a-InGaO (In:Ga = 2:1), Ga atom (bonded to 4 O; 2.55 Å from the defect) at interstitial H (charge +1; as a hydroxyl; nearest metals In at 2.5 Å, Ga at 2.6 Å, In at 2.6 Å, Ga at 2.8 Å and In at 2.8 Å) | LAK on r2SCAN geometries (remark: such values missed their lab check; a learned potential made the glass) | quadrupole coupling C_Q of ⁷¹Ga: 21.0 MHz
amorphous In-Ga oxide (In:Ga = 1:5), Ga atom (bonded to 5 O; 3.21 Å from the defect) at an O vacancy (charge +2; the missing O was bonded to 3 Ga; nearest metals Ga at 1.8 Å, Ga at 2.0 Å, Ga at 2.3 Å, Ga at 2.5 Å and Ga at 3.2 Å) | LAK on r2SCAN geometries (remark: such values missed their lab check; a learned potential made the glass; includes a lasting rearrangement of the glass) | quadrupole coupling C_Q of ⁷¹Ga: 27.2 MHz
amorphous phase of In-Ga-Zn-O with 2:3:1 cation stoichiometry, Ga atom (bonded to 4 O; 3.73 Å from the defect) at an O vacancy (charge 0; the missing O was bonded to 1 In, 1 Ga and 1 Zn; nearest metals In at 1.8 Å, Ga at 2.0 Å, Zn at 2.2 Å, In at 3.3 Å and In at 3.5 Å) | HSE06 on r2SCAN geometries (remark: such values missed their lab check; a learned potential made the glass; includes a lasting rearrangement of the glass; the sign means little, as η is near 1) | quadrupole coupling C_Q of ⁷¹Ga: 12.9 MHz
a-GaZnO (Ga:Zn = 2:1), Ga atom (neighbours O at 1.84, 1.87 and 1.87 Å; H at 1.56 Å; nearest metal Zn at 3.08 Å; 1.56 Å from the defect) at an O vacancy holding one H (charge +1; as H on metal; the missing O was bonded to 2 Ga and 1 Zn; nearest metals Ga at 1.8 Å, Zn at 2.1 Å, Ga at 2.7 Å, Ga at 3.6 Å and Ga at 3.6 Å) | r²SCAN (remark: such values missed their lab check; a learned potential made the glass) | quadrupole coupling C_Q of ⁷¹Ga: -19.6 MHz | field-gradient asymmetry η: 0.26
amorphous phase of In-Ga-Zn-O with 1:2:1 cation stoichiometry, Ga atom (bonded to 4 O at 1.80 to 1.85 Å), quenched sample no. 6, free of defects | r²SCAN (remark: such values missed their lab check; a learned potential made the glass) | quadrupole coupling C_Q of ⁷¹Ga: -8.8 MHz | field-gradient asymmetry η: 0.81
amorphous phase of In-Ga-Zn-O with 1:4:1 cation stoichiometry, Ga atom (bonded to 4 O at 1.81 to 1.85 Å), quenched sample no. 6, free of defects | HSE06 on r2SCAN geometries (remark: such values missed their lab check; a learned potential made the glass) | quadrupole coupling C_Q of ⁷¹Ga: 21.1 MHz
a-InGaO (In:Ga = 1:2), Ga atom (bonded to 5 O at 1.85 to 2.08 Å), quenched sample no. 4, free of defects | HSE06 on r2SCAN geometries (remark: such values missed their lab check; a learned potential made the glass) | quadrupole coupling C_Q of ⁷¹Ga: -11.9 MHz
a-GaZnO (Ga:Zn = 5:1), Ga atom (bonded to 4 O; 3.57 Å from the defect) at interstitial H (charge -1; as H on metal; nearest metals Ga at 1.7 Å, Ga at 1.8 Å, Ga at 2.8 Å, Ga at 3.0 Å and Ga at 3.6 Å) | r²SCAN (remark: such values missed their lab check; a learned potential made the glass; usually not the lowest form at this charge; includes a lasting rearrangement of the glass) | quadrupole coupling C_Q of ⁷¹Ga: -19.7 MHz | field-gradient asymmetry η: 0.73
a-GaZnO (Ga:Zn = 1:1), Ga atom (bonded to 4 O; 3.62 Å from the defect) at an O vacancy with one H 2.2 Å away (charge -1; as H on metal; the missing O was bonded to 1 Ga and 3 Zn; the metals nearest to the vacant site are Zn at 1.5 Å, Zn at 1.9 Å, Zn at 2.1 Å, Ga at 2.3 Å and Ga at 3.4 Å) | HSE06 on r2SCAN geometries (remark: such values missed their lab check; a learned potential made the glass; the structure isn't a minimum in HSE06; metals trap two of the electrons) | quadrupole coupling C_Q of ⁷¹Ga: 10.4 MHz
amorphous Ga$_{2}$O$_{3}$ (a-Ga$_{2}$O$_{3}$), Ga atom (bonded to 4 O; 2.53 Å from the defect) at interstitial H (charge -1; as a hydroxyl; nearest metals Ga at 2.5 Å, Ga at 2.5 Å, Ga at 2.7 Å, Ga at 3.2 Å and Ga at 3.2 Å) | HSE06 on r2SCAN geometries (remark: such values missed their lab check; a learned potential made the glass; metals trap two of the electrons; the sign means little, as η is near 1) | quadrupole coupling C_Q of ⁷¹Ga: 19.0 MHz
amorphous In-Ga oxide (In:Ga = 1:1), Ga atom (bonded to 4 O and 1 H; to 5 O without the defect; 2.07 Å from the defect) at an O vacancy holding one H (charge +1; as H on metal; the missing O was bonded to 2 In and 2 Ga; nearest metals Ga at 2.1 Å, In at 2.2 Å, Ga at 2.4 Å, In at 2.9 Å and In at 3.4 Å) | LAK on r2SCAN geometries (remark: such values missed their lab check; a learned potential made the glass; the structure isn't a minimum in HSE06) | quadrupole coupling C_Q of ⁷¹Ga: 17.6 MHz
amorphous phase of In-Ga-Zn-O with 3:2:1 cation stoichiometry, Ga atom (bonded to 4 O; 2.52 Å from the defect) at interstitial H (charge -1; as a hydroxyl; nearest metals Ga at 2.5 Å, In at 2.6 Å, Zn at 2.6 Å, Zn at 3.0 Å and In at 3.1 Å) | r²SCAN (remark: such values missed their lab check; a learned potential made the glass; it may ionize in a larger cell; metals trap two of the electrons, and in HSE06 such forms are almost never as stable as charge +1; includes a lasting rearrangement of the glass; the sign means little, as η is near 1) | quadrupole coupling C_Q of ⁷¹Ga: 26.6 MHz | field-gradient asymmetry η: 0.99